[GW (G₀W₀@r2SCAN)] Ca3In2Ge3O12 (Ia-3d), start: r²SCAN: computed band gap = 5.44 eV
[r²SCAN] rhombohedral Sc17B36Sb (R-3m, no. 166): shear modulus = 191 GPa, Young's modulus = 429 GPa
[r²SCAN] monoclinic LiCuO2 (C2/m, no. 12): formation energy = -1.25 eV/atom
[r2SCAN+rVV10] rhombohedral AlF3: density = 3.35 g/cm³, energy above competing phases = -3838 meV/atom, cohesive energy = 5.51 eV/atom; vs experimental value: density 3.1 g/cm³ (trigonal), cohesive energy 2067.5 kJ/mol (298.15 K, enthalpy of atomisation at 298 K)
[r²SCAN] cubic PtSnSe (P213, no. 198): shear modulus = 61 GPa, Young's modulus = 156 GPa
[r2SCAN+rVV10] orthorhombic Cs4Au (Cmmm, no. 65): formation energy = -0.12 eV/atom
[r²SCAN] hexagonal Ti2Co12P7 (P-6, no. 174): shear modulus = 112 GPa, Young's modulus = 290 GPa
[r²SCAN] MgPd7Si2 (I4/mmm): shear modulus = 57 GPa, Young's modulus = 152 GPa
[r2SCAN+rVV10] monoclinic WO3 (P21/c, no. 14): bulk modulus = 49 GPa; vs experimental value: bulk modulus 27 GPa
[r2SCAN+rVV10] hexagonal WOs3 (P63/mmc, no. 194): net magnetic moment = 0.00 μB/atom
[a search for surface states (r2SCAN)] monoclinic B4C (Cm, no. 8) (remark: may differ on a face or cut of like energy): computed semilocal surface band gap = 0.00 eV
[r2SCAN+U] cubic Co3O4: net magnetic moment = 0.00 μB/atom
[r²SCAN] orthorhombic LaNi2Al3 (Cmcm, no. 63): computed band gap = 0.00 eV
[r²SCAN] orthorhombic Pb2TiO4 (Pnma, no. 62): formation energy = -2.07 eV/atom
[r²SCAN] tetragonal RhPt2 (I4/mmm, no. 139): density = 18.28 g/cm³, energy above competing phases = -4 meV/atom, cohesive energy = 5.63 eV/atom, states at Fermi level = 1.03 per eV per atom
[r²SCAN] V2AlC MAX phase (P63/mmc), (0001) surface: surface energy = 2.50 J/m2
[r2SCAN+rVV10] tetragonal La2PbHO (P4/nmm, no. 129): net magnetic moment = 0.00 μB/atom
[r²SCAN] Mo4N3 (I4/mmm), (110) surface (remark: perhaps lowered by a distortion): surface energy = 1.43 J/m2
[a search for surface states (r2SCAN)] cubic Sr2AuSb (Fm-3m, no. 225): computed reach of empty surface states into the gap = 0.00 eV, computed reach of filled surface states into the gap = 0.06 eV, computed part of the gap that surface states fill = 0.06 eV
[r²SCAN] V3MoO6 (R3), (10-14) surface: surface energy = 1.74 J/m2
[Slack's formula on r2SCAN+rVV10's elastic constants] tetragonal HgInGaS4 (I-4, no. 82): lattice thermal conductivity at 300 K by Slack's formula = 1.7 W/(m K)
[r2SCANh] Bi2TeS2 (R3m): net magnetic moment = 0.00 μB/atom
[r2SCAN0] Rb16Hg7CrF32 (P4/mmm) (remark: the magnetic order is undecided): net magnetic moment = 0.06 μB/atom
[HSE06] Ge-III: computed least direct gap = 0.96 eV